orthorhombic CuAgO (Cmme) was studied in PBE (remark: doubtful: the cell and its end members may not have kept one structure), where its excess enthalpy over a mechanical mixture of Pn-3m Cu2O and Pn-3m Ag2O equals -26.29 meV atom⁻¹.